AlInSe5 (Cc, no. 9); Hartree-Fock; calculated band gap: 8.21 eV
TiTaCo2 (P4/mmm, no. 123), (110) facet, 4.0 Å film; HSE06; calculated band gap: 0.00 eV